Relaxed structures from a DFT study of interstitial H at the Al core of the 30° Shockley partial in AlAs (F-43m)

They can include metastable forms and reference structures, such as a clean host or a free molecule. Learned potentials proposed many of the starting structures, and made any amorphous part.

The defect in the dipole's cell (Al288As288H, charge -1), relaxed in r2SCAN:
577
Lattice="21.4726 -19.6914 0.9582 20.3661 19.6914 -0.876 0 0 16.0645" pbc="T T T"
As 12.515 9.417 -0.363
Al 28.767 10.231 -0.314
As 17.216 6.144 -0.202
As 24.185 6.129 -0.177
Al 26.499 6.939 -0.235
Al 19.541 6.953 -0.172
As 19.513 9.411 -0.183
As 26.464 9.398 -0.235
Al 14.85 10.236 -0.246
Al 21.833 10.223 -0.18
As 14.889 12.698 -0.21
Al 24.148 13.498 -0.176
Al 17.286 3.69 -0.138
As 21.835 12.683 -0.143
Al 17.216 13.512 -0.143
As 17.281 15.972 -0.063
As 24.173 15.958 -0.099
Al 15.237 0.42 0.037
Al 19.61 16.806 -0.04
As 12.992 -0.458 0.126
Al 26.908 -2.861 0.205
Al 13.014 -2.922 0.28
As 31.743 -3.612 0.404
Al 10.741 -6.31 0.465
Al 31.692 -6.086 0.48
As 10.778 -3.897 0.47
As 8.399 -7.016 0.594
Al 6.103 -2.899 0.712
Al 34.069 -2.82 0.833
As 6.152 -0.426 0.852
Al 3.912 0.447 0.959
As 41.285 -0.421 1.067
Al 38.982 0.41 1.132
As 34.223 -0.372 1.228
As 4.237 2.89 1.208
Al 6.597 3.693 1.273
As 6.655 6.152 1.373
Al 34.544 3.747 1.478
As 34.583 6.198 1.513
As 32.237 3.018 1.631
Al 9.001 6.945 1.555
Al 11.352 10.269 1.625
As 11.44 2.823 1.665
As 13.707 6.141 1.717
Al 29.953 6.999 1.654
As 29.936 9.448 1.676
As 9.598 -0.613 1.757
Al 13.764 3.684 1.787
Al 27.732 3.663 1.81
As 20.706 6.133 1.844
As 27.664 6.131 1.764
Al 23.025 6.945 1.831
Al 16.039 6.959 1.795
As 16.022 9.417 1.775
As 22.992 9.404 1.823
Al 18.35 10.23 1.826
Al 25.307 10.215 1.781
As 25.298 12.673 1.815
As 30.081 -0.431 1.898
As 18.456 2.863 1.892
As 25.421 2.855 1.887
Al 20.776 3.676 1.9
As 18.37 12.69 1.867
Al 20.69 13.509 1.878
Al 23.061 16.804 1.937
As 23.255 -0.423 2.031
Al 25.567 0.396 1.989
As 20.744 15.97 1.961
As 16.302 -0.413 2.101
Al 11.786 0.409 2.053
Al 18.607 0.41 2.051
As 18.762 -16.816 2.209
Al 21.074 -15.985 2.17
As 21.143 -13.525 2.247
Al 21.135 -6.148 2.249
As 21.076 -3.691 2.177
Al 16.436 -2.87 2.209
Al 23.397 -2.878 2.175
Al 16.524 -12.691 2.308
Al 23.466 -12.704 2.254
As 16.528 -10.235 2.333
As 23.491 -10.244 2.281
Al 18.841 -9.421 2.286
Al 25.821 -9.426 2.322
As 18.817 -6.963 2.268
As 25.813 -6.967 2.291
As 14.137 -3.706 2.308
As 28.106 -3.689 2.253
Al 30.437 -2.828 2.293
Al 32.213 0.661 2.295
Al 14.177 -6.167 2.35
Al 28.151 -6.148 2.351
Al 9.565 -3.014 2.397
As 30.498 -10.273 2.468
Al 11.891 -9.456 2.464
As 11.877 -7.005 2.496
As 32.843 -6.954 2.543
Al 7.239 -6.208 2.613
Al 35.182 -6.163 2.743
As 7.256 -3.755 2.669
Al 7.502 0.42 2.738
As 35.255 -3.7 2.823
Al 37.601 -2.888 2.915
As 2.846 -0.422 2.976
Al 0.553 0.421 3.036
As 37.823 -0.43 3.118
Al 35.518 0.372 3.218
As 7.819 2.829 3.266
As 35.666 2.857 3.446
Al 33.429 6.993 3.541
Al 10.189 3.6 3.607
As 10.182 6.081 3.594
Al 31.143 3.816 3.673
As 31.1 6.253 3.661
Al 12.512 6.946 3.704
As 12.514 9.417 3.658
Al 28.778 10.241 3.699
As 14.942 2.861 3.836
As 28.887 2.855 3.816
As 17.21 6.136 3.818
As 24.191 6.134 3.835
Al 19.538 6.95 3.847
Al 26.504 6.951 3.774
As 19.514 9.409 3.835
As 26.471 9.411 3.777
Al 14.847 10.238 3.774
Al 21.836 10.225 3.837
As 14.869 12.701 3.808
Al 24.163 13.507 3.841
Al 28.996 0.373 3.943
As 21.947 2.857 3.916
Al 17.276 3.679 3.883
Al 24.258 3.674 3.887
As 21.847 12.687 3.875
Al 17.201 13.511 3.876
As 24.222 15.974 3.914
As 26.688 -0.424 4.034
Al 22.094 0.402 4.027
As 17.266 15.971 3.966
Al 19.593 16.804 3.982
As 19.792 -0.418 4.051
Al 15.082 0.413 4.077
As 22.224 -16.809 4.173
Al 17.6 -15.995 4.232
Al 24.553 -15.978 4.181
As 17.604 -3.695 4.212
As 24.577 -3.696 4.204
Al 19.912 -2.873 4.176
Al 26.906 -2.872 4.229
As 12.745 -0.426 4.19
As 17.667 -13.528 4.301
As 24.627 -13.519 4.266
Al 19.981 -12.705 4.263
Al 26.961 -12.7 4.33
As 19.999 -10.243 4.29
As 26.997 -10.237 4.345
Al 22.321 -9.424 4.285
As 15.349 -6.975 4.342
As 22.305 -6.965 4.264
Al 17.657 -6.152 4.277
Al 24.634 -6.153 4.285
Al 12.956 -2.881 4.3
As 13.066 -10.255 4.442
Al 15.371 -9.43 4.352
As 29.347 -6.942 4.394
As 31.712 -3.592 4.372
Al 29.336 -9.416 4.452
Al 10.687 -6.15 4.489
Al 31.684 -6.081 4.513
As 10.644 -3.657 4.501
As 8.393 -6.995 4.608
Al 6.176 -2.898 4.723
Al 34.087 -2.854 4.832
As 6.439 -0.431 4.818
Al 4.098 0.416 4.945
Al 32.28 0.662 4.884
As 41.216 -0.422 5.097
Al 38.918 0.412 5.169
As 4.268 2.873 5.214
As 34.423 -0.443 5.261
Al 6.615 3.684 5.272
As 6.664 6.147 5.378
Al 34.566 3.75 5.478
As 34.591 6.201 5.531
Al 9.005 6.947 5.566
Al 11.349 10.28 5.642
As 11.396 2.793 5.707
As 32.279 2.995 5.654
As 13.691 6.129 5.742
Al 29.949 7.01 5.687
As 29.934 9.457 5.696
Al 13.739 3.664 5.815
Al 27.713 3.686 5.806
As 27.656 6.148 5.778
Al 23.028 6.944 5.845
Al 16.029 6.951 5.812
As 16.015 9.411 5.793
As 22.992 9.401 5.84
Al 18.345 10.226 5.841
Al 25.307 10.209 5.799
As 25.295 12.666 5.837
As 30.271 -0.366 5.946
As 18.463 2.863 5.905
As 25.411 2.857 5.9
Al 20.782 3.676 5.916
As 20.709 6.132 5.859
As 18.361 12.686 5.881
Al 20.685 13.507 5.89
Al 23.069 16.809 5.937
Al 18.622 0.41 6.035
Al 25.527 0.398 6.022
As 20.755 15.969 5.964
As 16.324 -0.42 6.053
As 23.227 -0.425 6.058
As 18.746 -16.815 6.227
Al 21.063 -15.984 6.188
As 21.075 -3.692 6.198
Al 16.436 -2.876 6.207
Al 23.395 -2.878 6.194
As 21.138 -13.522 6.264
Al 16.529 -12.688 6.324
Al 23.461 -12.696 6.272
As 23.491 -10.236 6.297
Al 18.843 -9.42 6.304
Al 25.822 -9.418 6.343
As 18.816 -6.962 6.288
As 25.82 -6.956 6.309
Al 21.133 -6.149 6.265
As 14.138 -3.713 6.285
As 28.124 -3.665 6.271
Al 30.459 -2.8 6.304
Al 11.656 0.395 6.273
As 16.53 -10.232 6.354
Al 11.891 -9.457 6.448
As 11.879 -7.009 6.443
Al 14.181 -6.171 6.35
Al 28.158 -6.13 6.379
As 30.498 -10.27 6.486
As 32.829 -6.937 6.573
Al 7.235 -6.22 6.642
Al 9.536 -3.011 6.635
As 7.233 -3.772 6.724
Al 35.173 -6.158 6.774
As 35.23 -3.694 6.862
Al 37.579 -2.879 6.941
As 2.874 -0.414 6.92
Al 0.574 0.421 7.003
Al 7.369 0.445 6.961
As 37.768 -0.419 7.177
As 9.54 -0.604 7.257
Al 35.461 0.43 7.309
As 7.781 2.864 7.303
As 35.663 2.892 7.475
Al 10.167 3.619 7.637
As 10.174 6.095 7.611
Al 33.423 7.002 7.555
Al 31.125 3.75 7.671
As 31.11 6.206 7.669
Al 12.503 6.968 7.723
As 12.499 9.442 7.686
Al 28.768 10.231 7.72
As 14.966 2.862 7.847
As 28.849 2.894 7.819
As 17.217 6.144 7.832
Al 26.5 6.94 7.8
As 26.465 9.399 7.798
Al 14.839 10.242 7.789
As 14.854 12.702 7.835
Al 29.017 0.446 7.889
As 21.945 2.855 7.936
Al 17.287 3.69 7.895
Al 24.259 3.672 7.908
As 24.186 6.13 7.855
Al 19.542 6.953 7.861
As 19.514 9.41 7.85
Al 21.834 10.222 7.852
As 21.836 12.682 7.889
Al 17.192 13.51 7.892
Al 24.149 13.497 7.856
As 24.175 15.957 7.934
As 26.719 -0.411 8.019
As 17.29 15.969 7.963
Al 19.616 16.805 7.989
As 19.756 -0.416 8.075
Al 15.238 0.42 8.07
Al 22.068 0.398 8.055
As 22.231 -16.81 8.179
Al 24.56 -15.98 8.185
As 17.586 -3.689 8.229
As 24.583 -3.689 8.218
Al 19.898 -2.872 8.192
Al 26.913 -2.862 8.247
As 12.993 -0.458 8.159
Al 17.605 -15.989 8.256
As 17.669 -13.525 8.32
As 24.63 -13.521 8.273
Al 19.982 -12.703 8.281
Al 26.966 -12.71 8.341
As 20.002 -10.242 8.307
Al 22.322 -9.423 8.303
As 22.303 -6.965 8.277
Al 17.647 -6.148 8.294
Al 24.628 -6.147 8.299
Al 13.014 -2.922 8.313
As 26.996 -10.245 8.36
Al 15.36 -9.425 8.369
As 15.334 -6.966 8.361
As 29.345 -6.943 8.411
As 31.697 -3.601 8.37
As 13.046 -10.232 8.458
Al 29.331 -9.416 8.472
Al 10.742 -6.31 8.498
As 10.778 -3.897 8.503
As 8.4 -7.017 8.626
Al 31.687 -6.088 8.586
Al 6.104 -2.899 8.744
Al 34.046 -2.819 8.868
As 6.152 -0.426 8.883
Al 3.913 0.447 8.991
As 41.283 -0.422 9.097
Al 38.979 0.41 9.164
As 4.238 2.89 9.239
As 34.208 -0.373 9.265
Al 6.597 3.695 9.305
As 6.655 6.153 9.406
Al 34.541 3.747 9.509
As 34.582 6.199 9.544
Al 9.002 6.951 9.586
As 11.44 2.824 9.698
As 32.238 3.012 9.674
As 13.706 6.144 9.745
Al 29.955 6.998 9.692
As 29.937 9.448 9.709
Al 11.334 10.35 9.666
As 9.598 -0.613 9.79
Al 13.764 3.688 9.818
As 27.663 6.135 9.802
Al 16.038 6.963 9.826
As 16.019 9.42 9.806
Al 25.307 10.215 9.815
As 25.299 12.673 9.848
As 30.058 -0.392 9.922
As 18.457 2.862 9.924
As 25.419 2.858 9.92
Al 20.778 3.676 9.934
Al 27.728 3.67 9.863
As 20.707 6.133 9.876
Al 23.026 6.945 9.864
As 22.993 9.403 9.856
Al 18.347 10.231 9.856
As 18.366 12.691 9.893
Al 20.686 13.509 9.907
Al 25.564 0.4 10.029
As 20.745 15.97 9.993
Al 23.062 16.804 9.969
As 16.303 -0.414 10.133
As 23.253 -0.422 10.064
Al 11.787 0.41 10.086
Al 18.608 0.409 10.084
As 18.761 -16.817 10.24
Al 21.073 -15.986 10.202
As 21.073 -3.692 10.206
Al 16.437 -2.871 10.241
Al 23.392 -2.878 10.206
As 21.141 -13.525 10.279
Al 16.523 -12.692 10.34
Al 23.464 -12.704 10.287
As 23.488 -10.245 10.314
Al 18.841 -9.422 10.317
As 18.817 -6.964 10.299
As 25.794 -6.966 10.32
Al 21.135 -6.149 10.28
As 14.138 -3.706 10.34
As 28.106 -3.681 10.29
Al 30.426 -2.779 10.272
As 16.527 -10.235 10.364
Al 25.817 -9.425 10.358
Al 14.178 -6.167 10.383
Al 28.125 -6.145 10.383
Al 9.565 -3.014 10.43
Al 32.203 0.656 10.355
As 30.502 -10.27 10.5
Al 11.891 -9.455 10.498
As 11.878 -7.005 10.529
Al 7.239 -6.207 10.646
As 32.741 -6.872 10.715
As 7.255 -3.755 10.702
Al 35.113 -6.163 10.787
As 35.274 -3.7 10.837
Al 7.502 0.42 10.77
Al 37.61 -2.889 10.935
As 2.846 -0.422 11.008
As 37.822 -0.43 11.148
Al 0.552 0.419 11.066
Al 35.519 0.382 11.247
As 7.819 2.829 11.298
As 35.668 2.863 11.475
Al 10.188 3.603 11.639
As 10.182 6.083 11.624
Al 33.427 6.989 11.574
Al 31.139 3.806 11.716
As 31.1 6.245 11.697
Al 12.511 6.956 11.728
As 12.511 9.424 11.673
Al 28.778 10.241 11.732
As 17.211 6.136 11.848
Al 26.504 6.951 11.813
As 26.471 9.411 11.812
Al 14.841 10.246 11.804
As 14.868 12.708 11.826
As 28.887 2.837 11.856
As 14.943 2.86 11.865
As 21.948 2.856 11.95
Al 17.276 3.679 11.915
Al 24.259 3.673 11.924
As 24.191 6.133 11.87
Al 19.538 6.95 11.878
As 19.514 9.41 11.865
Al 21.836 10.226 11.868
As 21.847 12.688 11.903
Al 17.197 13.513 11.901
Al 24.163 13.508 11.872
As 24.221 15.974 11.947
Al 29.018 0.344 12.028
As 17.267 15.973 11.995
Al 19.592 16.804 12.013
As 19.794 -0.419 12.084
As 26.689 -0.417 12.065
Al 15.083 0.412 12.108
Al 22.096 0.4 12.062
As 22.223 -16.811 12.204
Al 24.551 -15.981 12.213
As 17.605 -3.696 12.244
As 24.563 -3.7 12.231
As 31.81 -3.435 12.24
Al 19.913 -2.875 12.209
As 12.745 -0.426 12.223
Al 17.601 -15.993 12.263
As 17.666 -13.527 12.333
As 24.624 -13.523 12.298
Al 19.98 -12.705 12.295
As 19.996 -10.244 12.323
Al 22.317 -9.426 12.319
As 22.298 -6.968 12.296
Al 17.658 -6.153 12.31
Al 24.627 -6.158 12.325
Al 12.956 -2.881 12.333
Al 26.885 -2.864 12.257
Al 26.956 -12.704 12.362
As 26.988 -10.245 12.379
Al 15.371 -9.431 12.385
As 15.35 -6.976 12.374
As 29.293 -6.963 12.397
As 13.066 -10.258 12.475
Al 29.324 -9.417 12.473
Al 10.687 -6.15 12.522
As 10.645 -3.658 12.534
As 8.393 -6.995 12.641
Al 31.492 -5.848 12.817
Al 6.175 -2.897 12.755
Al 34.134 -2.802 12.832
As 6.439 -0.431 12.849
Al 4.097 0.416 12.977
Al 32.222 0.604 12.954
As 41.218 -0.422 13.128
Al 38.919 0.412 13.198
As 4.268 2.873 13.246
As 34.428 -0.406 13.295
Al 6.615 3.684 13.304
As 6.665 6.146 13.409
Al 34.556 3.737 13.51
As 34.587 6.191 13.563
Al 9.005 6.953 13.595
As 11.396 2.794 13.738
As 32.273 2.961 13.687
Al 29.948 7.009 13.719
As 29.934 9.456 13.729
Al 11.36 10.275 13.664
Al 13.74 3.662 13.843
Al 27.722 3.673 13.845
As 13.693 6.125 13.764
As 27.658 6.139 13.813
Al 16.029 6.951 13.841
As 16.018 9.412 13.818
Al 25.306 10.21 13.831
As 18.462 2.862 13.937
As 25.414 2.854 13.935
Al 20.781 3.675 13.948
As 20.708 6.133 13.891
Al 23.027 6.944 13.878
As 22.991 9.402 13.872
Al 18.346 10.228 13.871
As 18.367 12.688 13.905
As 25.293 12.667 13.869
Al 20.688 13.509 13.919
As 30.265 -0.549 13.974
As 20.751 15.97 13.999
Al 23.067 16.809 13.97
As 16.324 -0.42 14.085
As 23.231 -0.427 14.093
Al 18.623 0.409 14.067
Al 25.534 0.392 14.06
Al 21.061 -15.986 14.22
H 30.649 -5.076 14.208
As 21.073 -3.694 14.232
Al 16.437 -2.876 14.24
Al 23.394 -2.881 14.228
As 18.745 -16.815 14.258
As 21.135 -13.525 14.296
Al 23.457 -12.7 14.304
As 23.484 -10.243 14.33
Al 18.84 -9.422 14.337
As 18.815 -6.964 14.322
As 25.806 -6.969 14.347
Al 21.133 -6.151 14.3
As 14.139 -3.714 14.317
As 28.067 -3.677 14.285
Al 30.51 -3.201 14.281
Al 11.656 0.395 14.305
Al 16.525 -12.693 14.357
As 16.527 -10.236 14.387
Al 25.813 -9.422 14.374
Al 14.182 -6.172 14.382
Al 28.148 -6.131 14.39
As 30.5 -10.264 14.51
Al 11.891 -9.459 14.481
As 11.88 -7.01 14.476
As 32.883 -6.96 14.601
Al 7.234 -6.219 14.674
Al 9.536 -3.01 14.667
Al 35.195 -6.156 14.802
As 7.232 -3.771 14.756
As 35.232 -3.687 14.88
Al 37.578 -2.878 14.97
As 2.874 -0.414 14.952
Al 0.574 0.421 15.035
Al 7.368 0.445 14.993
As 37.776 -0.418 15.209
As 9.54 -0.604 15.289
Al 35.475 0.442 15.339
As 7.781 2.863 15.336
As 35.668 2.899 15.508
As 10.173 6.095 15.642
Al 33.422 6.997 15.586
Al 10.165 3.619 15.668
Al 31.12 3.746 15.69
As 31.109 6.202 15.699
As 28.861 2.853 15.849
Al 12.51 6.949 15.75
Al 29.062 0.386 15.879
As 14.965 2.862 15.878
Al 24.26 3.67 15.939
As 21.945 2.854 15.969
As 19.756 -0.416 16.108
As 26.735 -0.412 16.056
Al 22.069 0.397 16.087
As 22.23 -16.81 16.211
Al 24.56 -15.981 16.217
Al 19.9 -2.872 16.226
Al 17.608 -15.986 16.288
As 24.63 -13.523 16.305
Al 19.982 -12.703 16.314
As 20.001 -10.242 16.34
Al 22.321 -9.424 16.336
As 22.303 -6.966 16.315
Al 24.631 -6.152 16.332
Al 17.647 -6.149 16.328
As 17.587 -3.689 16.263
As 24.58 -3.693 16.254
As 17.67 -13.523 16.352
Al 26.966 -12.711 16.371
As 26.997 -10.247 16.39
Al 15.36 -9.427 16.402
As 15.334 -6.968 16.394
As 29.348 -6.947 16.434
As 13.046 -10.235 16.49
Al 29.333 -9.414 16.496
